First-principles data

hybrid DFT (HSE06) run on (1 1 0) Ta₂Nb₅ surface (space group I4/mmm, #139), 6.9 Å thick finished: calculated energy band gap = 0.00 eV
HISS run on Pb₂SnSTe₂ (space group P3m1, #156) finished: calculated energy band gap = 0.83 eV
HISS run on Mg4Ag3 (space group I4/mmm) finished: calculated energy band gap = 0.00 eV
hybrid DFT (HSE06) run on (0 1 0) ordered InP₀.₂₅As₀.₇₅ surface (space group Cm, #8), 8.5 Å thick finished: calculated energy band gap = 1.59 eV
HSE12 run on (0 0 1) ordered Mg₀.₂Cd₀.₈O surface (space group I4/m, #87), 4.6 Å thick finished: calculated energy band gap = 2.10 eV
DFT-LDA run on ordered Sn₀.₅Si₂.₅N₄ (space group F4̄3m, #216) finished: calculated energy band gap = 3.31 eV
hybrid DFT (HSE06) run on (1 1 0) Mg₂La₃Ag surface (space group P4/mmm, #123), 11.0 Å thick finished: calculated energy band gap = 0.00 eV
DFT (r2SCAN) run on (0 0 1) Ta₂WMo₈ surface (space group C2/m, #12), 13.6 Å thick finished: calculated energy band gap = 0.00 eV